First-principles data

crystal; space group; system; functional; remark; result
Hf3As2S3; No. 189; neutral arsenic antisite on the sulfur site, 24 atoms per supercell, pure elements as reference; PBEsol; -; formation energy 2.0 eV
TaTiC2; No. 166; (11-20) facet, film 9.3 angstroms in thickness; PBE; -; vacuum work function 4.0 eV
TaAs; I41md; (100) surface, 5.2 Å film; PBE; -; vacuum work function 4.6 eV
Zr3HfSi4S4; No. 107; -; PET-OMat-S+D3(BJ) (machine-learned potential); -; "S-wave velocity of the polycrystalline material 4.188 km/s; Debye temperature (elastic) 540.9 K"
SnPbSe2; No. 166; (11-20) facet, film 17.3 angstroms in thickness; SevenNet-l3i5 (machine-learned potential); -; surface energy 0.2 J m⁻²
Ir2SbAsS2; No. 4; -; PBEsol; -; "a 5.908 angstrom; b 5.908 angstrom; unit-cell parameter c 5.916 angstrom"
InAlTe2; P-6m2; -; MACE-MPA-0+D3(BJ) (machine-learned potential); -; "arithmetic mean of the Voigt and Reuss shear moduli 12.70 GPa; VRH-averaged elastic modulus E 32.48 GPa; elastic tensor component C11 58.56 GPa; elastic tensor component C12 23.14 GPa; elastic tensor component C13 12.95 GPa; elastic tensor component C33 26.52 GPa"
SnZrZn4SiGeN8; No. 1; -; GLLB-SC; -; hole eff. mass (directional harmonic avg.) 0.669 m₀
2H-CuInO2; P63/mmc; (11-20) surface, 8.4 Å film; r²SCAN+D4; doubtful: it includes the strain energy of another functional's geometry; surface energy 1.2 J m⁻²
Mo3TiS6Se2; No. 8; two-dimensional crystal, 2 layers thick; PBE+D3(BJ); -; "mean nearest-neighbor separation 2.420 angstrom; thickness excluding van der Waals radii 9.204 angstrom; average spacing between neighboring layers 5.941 angstrom"
Cu2GaAlS4; I-4; Hg substituting for Al, 1 in 4; PBE; -; ΔE_sub 2.9 eV
CaF2-type CoSi2; -; antimony replacing silicon, site fraction 1/16; rev-vdW-DF2; doubtful: it includes the strain energy of another functional's geometry; ΔE_sub 2.0 eV